At the DFT-r2SCAN level, Ru4SnTa3 (Pmmm, #47) shows a Bader volume averaged over Ta sites of 13.4 Å³, a Bader volume averaged over Ru sites of 17.8 Å³ and a Bader volume averaged over Sn sites of 15.8 Å³.